Compound, Symmetry, System, Method, Remark, Thermopower S with 1e+18 carriers/cm³ at 900 K [uV/K], Thermopower S with 1e+19 carriers/cm³ at 900 K [uV/K], Thermopower S with 1e+20 carriers/cm³ at 900 K [uV/K], Thermopower S with 1e+21 carriers/cm³ at 900 K [uV/K]
monoclinic palladium diphosphide (PdP2), C2/c, CB electrons, HSE06 with spin–orbit coupling, -, -541, -418, -237, -105
monoclinic titanium triselenide (TiSe3), P2_1/m, hole carriers, r2SCAN with spin–orbit coupling, "The undoped crystal's own electrons and holes change the coefficient by 10 μV/K or more up to 10¹⁹ per cm³ at 300 K, up to 10²⁰ at 600 K and up to 10²⁰ at 900 K, and the second set's often at heavier doping and lower temperature too. Those values, of which some even have their sign reversed, hang on the gap, and on giving electrons and holes the same relaxation time. r2SCAN usually makes a gap too narrow. HSE06 gives these bands a gap of 0.46 eV", -119, -111, -20, 104